Simulation summary

r2SCAN+rVV10 predicts that cubic Cs$_{2}$LiLuCl$_{6}$ [Fm$\bar{3}$m] (remark: without LO-TO splitting) has a maximum zone-center phonon frequency (no LO-TO splitting) of 293 cm⁻¹.
r2SCAN+rVV10 predicts that trigonal Cs$_{2}$Sn(NH$_{2}$)$_{6}$ [P$\bar{3}$] (remark: without LO-TO splitting) has a maximum zone-center phonon frequency (no LO-TO splitting) of 3513 cm⁻¹.
r2SCAN+rVV10 predicts that monoclinic Au$_{3}$F$_{8}$ [P2$_{1}$/c] (remark: without LO-TO splitting) has a maximum zone-center phonon frequency (no LO-TO splitting) of 618 cm⁻¹.
r2SCAN+U gives trigonal BaGaCr$_{2}$O$_{8}$ [P$\bar{3}$] (remark: has imaginary modes; without LO-TO splitting) a maximum zone-center phonon frequency (no LO-TO splitting) of 955 cm⁻¹.